Y2Co2SiGe (space group Imma); r2SCAN (remark: doubtful: the cells may be in different spin or electronic states, so their differences needn't come from the stated change); energy of mixing from YCoSi and YCoGe in the P4/nmm structure: 5.069 meV/atom
ordered YCoSi0.25Ge0.75 (space group I4mm, no. 107); r2SCAN (remark: doubtful: the cells may be in different spin or electronic states, so their differences needn't come from the stated change); energy of mixing from YCoSi and YCoGe in the P4/nmm structure: 3.158 meV/atom